Within r²SCAN with spin–orbit coupling, p-type carriers in Bi2Sr2O2S3 in C2/m is found to have an absolute Seebeck coefficient S(T = 900 K) at doping level N = 1e+18 cm⁻³ of 641 μV/K, an absolute Seebeck coefficient S(T = 900 K) at doping level N = 1e+19 cm⁻³ of 445 μV/K, an absolute Seebeck coefficient S(T = 900 K) at doping level N = 1e+20 cm⁻³ of 258 μV/K and an absolute Seebeck coefficient S(T = 900 K) at doping level N = 1e+21 cm⁻³ of 102 μV/K.
Within r²SCAN+rVV10, AgTbTe2 in P-42_1m is found to have an rms displacement of Ag along c at 298 K of 0.162 Å, an rms displacement of Ag perpendicular to c at 298 K of 0.158 Å, an rms displacement of Tb along c at 298 K of 0.107 Å, an rms displacement of Tb perpendicular to c at 298 K of 0.108 Å, an rms displacement of Te along c at 298 K of 0.109 Å and an rms displacement of Te perpendicular to c at 298 K of 0.110 Å.